Simulation summary

rubidium hexafluoronickelate(IV) (space group Fm-3m) | PBE | average electron effective mass 3.69 m0
ordered SrHf0.5Ti0.5O3 (space group Amm2) | LDA | average electron effective mass 1.80 m0
ZrGeSiO6 (space group P2) | PBEsol | average electron effective mass 0.78 m0
LiOH (space group P4/nmm), +2% biaxial strain in the (001) plane, other dimensions held | PBE+D3(BJ) | average electron effective mass 0.67 m0
KLiCu2Te2 (space group P-3m1) | PBEsol | average electron effective mass 0.16 m0
GaBe2N2Cl (space group P-6m2), on the lattice of Be2LuN2Cl | PBE | average electron effective mass 0.24 m0
monoclinic indium germanate | PBE | average electron effective mass 0.22 m0
hafnium trisulfide (space group P2_1/m), +1.5% biaxial strain in the (001) plane | PBE+D3(BJ) | average electron effective mass 0.66 m0
ordered Sn0.5Ge0.5Bi2Se4, isolated sheet | LDA | average electron effective mass 0.11 m0
ordered Zr0.25Ti0.75O2 (space group Cmmm), -2.4% biaxial strain in the (010) plane | vdW-DF (remark: doubtful) | average electron effective mass 0.99 m0
ordered Mg0.25Zn0.75O (space group Pm) | PBEsol | average electron effective mass 0.19 m0
ordered Ge0.5Sn2.5N4 (space group Pm) | GLLB-SC | average electron effective mass 0.15 m0